First-principles data

| Crystal | Space group | System | Method | Remark | V/N [A^3/atom] |
|---|---|---|---|---|---|
| cubic Ni₂GeS₄ | Fd3̄m, No. 227 | (001)-plane biaxial strain: -3% | DFT-HSE06 | doubtful: the cells may differ in a second way, such as a distortion that only some of them made, so their differences needn't come from the stated change | 19 |
| orthorhombic AuCoVNb₅ | Pmm2, No. 25 | - | DFT-PBEsol | - | 16 |